First-principles data

When monoclinic AcSbBr6 (space group C2/m, #12) is calculated with r2SCAN+rVV10, the electron mass within layers is 0.30 m_e, the electron density of states mass is 2.7 m_e, the effective density of conduction states at 300 K is 1.1e+20 per cm³, the distance to the next conduction band is 0.24 eV, the hole mass is 0.85 m_e and the hole mass within layers is 0.62 m_e.